We ran r²SCAN on NbTi3As2 (Immm, no. 71) and found that its density is 6.52 g/cm³ and its states at Fermi level is 0.44 per eV per atom.
We ran r²SCAN on ZnCuPd2 (I-4m2, no. 119) and found that its density is 10.34 g/cm³, its energy above competing phases is 114 meV/atom, its cohesive energy is 3.70 eV/atom and its states at Fermi level is 0.37 per eV per atom.
When InLu3O6 (Ia-3, no. 206) is calculated with r²SCAN, the density is 8.90 g/cm³, the energy above competing phases is 19 meV/atom and the cohesive energy is 6.58 eV/atom.
We ran r2SCAN+rVV10 on K2O2 (P-62m, no. 189) and found that its density is 2.61 g/cm³, its energy above competing phases is 23 meV/atom and its cohesive energy is 3.09 eV/atom. Experiment gives K2O2 (Cmce) a density of 2.4 g/cm³.